Simulation summary

We ran DFT (PBEsol) on the band of the symmetric Al-F stretch of F bonded to two Al (mixed with the skeletal bend at Al bonded to three F and three O; one mode per cell) on fluorinated α-Al2O3(0001), with 15.3 bridging F per nm² (1.4 nm² cell) (remark: not checked against measurements; less sure, as it couples to atoms that were held) and found that its surface-normal component of the infrared intensity per cell is 660 km/mol.